First-principles data

HSE06 gives W substituting for Zr (next to 4 Co and 3 Ni) in Co1 Ni3 Zr4 in Pmm2, No. 25 (1/16 substitution) (remark: doubtful: it includes the strain energy of another functional's geometry) a ΔE_sub of 1.36 eV.
HSE06 gives Cd substituting for In (site 2 of 4) in Ba2 Ga3 In5 in C222, No. 21 (1/15 substitution) a ΔE_sub of 0.01 eV.
r²SCAN gives Ge substituting for Au in AuIn2 in Fm-3m (1 in 8) (remark: doubtful) a ΔE_sub of 1.33 eV.
HSE06 predicts that Si substituting for C in B1 C1 Rh1 Y1 in P4/nmm, No. 129 (1/8 substitution) (remark: doubtful) has a ΔE_sub of -0.58 eV.
HSE06 predicts that Cl substituting for Se in Cd1 Cu2 S2 Se2 Si1 in Fmm2, No. 42 (1/8 substitution) has a ΔE_sub of 1.42 eV.
r²SCAN gives Ru substituting for Al in 211 MAX phase Nb2AlC (1/8 substitution) (remark: doubtful) a ΔE_sub of 1.58 eV.
PBEsol gives C substituting for N (next to 1 Ge, 1 Hf and 2 Si) in HfGe3Si2N8 in C2/m (1 in 16) a ΔE_sub of 3.36 eV.
LDA gives Cd substituting for Sn in Al1 Ga5 Sn1 in P4/mmm, No. 123 (1/4 substitution) (remark: doubtful: it includes the strain energy of another functional's geometry) a ΔE_sub of 0.00 eV.
r2SCAN+rVV10 gives Fe substituting for Ti in D022 TiAl3 in I4/mmm, No. 139 (1/9 substitution) a ΔE_sub of 1.52 eV.
r²SCAN gives Ge substituting for P (next to 1 Ga and 3 In) in As3 Ga1 In4 P2 in P1, No. 1 (1/6 substitution) (remark: doubtful) a ΔE_sub of 1.47 eV.
MS1 predicts that W substituting for Pd in PdTe2 in P-3m1 (1 in 9) (remark: doubtful: it includes the strain energy of another functional's geometry) has a ΔE_sub of 2.91 eV.
r2SCAN+rVV10 gives vanadium substituting for Te in Mn1 O8 Sc2 Te1 in Cmmm, No. 65 (1/4 substitution) a ΔE_sub of -2.38 eV.
PET-OMat-S (machine-learned potential) gives Cd substituting for Pd (8-fold site) in Al2 Mg3 Pd4 in P-3m1, No. 164 (1/16 substitution) a ΔE_sub of 1.87 eV.
PBEsol predicts that Zn substituting for Fe in Cs4Fe2O5 in C2/c (1 in 8) (remark: not the ground state) has a ΔE_sub of -0.39 eV.
PBEsol predicts that Mg substituting for Ag in La2RuAgC in P4/mmm (1 in 6) has a ΔE_sub of 0.34 eV.
HSE06 predicts that Zn substituting for Ge in L12 Ni3Ge (1/8 substitution) has a ΔE_sub of 1.15 eV.
HSE06 predicts that Hf substituting for Ca (6-fold site) in Ca3Zn in Cmcm (1 in 18) (remark: doubtful) has a ΔE_sub of 1.65 eV.
SevenNet-l3i5+D3(BJ) (machine-learned potential) predicts that Bi substituting for Sn in kesterite Cu2ZnSnSe4 in I-4, No. 82 (1/4 substitution) has a ΔE_sub of 0.64 eV.
r²SCAN predicts that Pt substituting for Co in C15 TiCo2 in Fd-3m, No. 227 (1/16 substitution) has a ΔE_sub of -0.69 eV.
r²SCAN gives V substituting for Cr in CrMnAl in I4mm (1 in 9) a ΔE_sub of -0.56 eV.
MACE-MPA-0 (machine-learned potential) gives Ti substituting for Mn in Ga5 Mn2 in P4/mbm, No. 127 (1/12 substitution) a ΔE_sub of -0.70 eV.
r²SCAN gives I substituting for S (site 1 of 7) in Hf3ZrS7Se in P3m1 (1 in 28) (remark: doubtful: it includes the strain energy of another functional's geometry) a ΔE_sub of 0.90 eV.
r²SCAN gives Rb substituting for Sr (site 2 of 2) in O9 Ru1 Sr3 Ti2 in P-3m1, No. 164 (1/6 substitution) a ΔE_sub of 3.77 eV.
BEEF-vdW gives Ag substituting for Ru in CsCl-type RuSi (1/16 substitution) (remark: doubtful: it includes the strain energy of another functional's geometry) a ΔE_sub of 3.89 eV.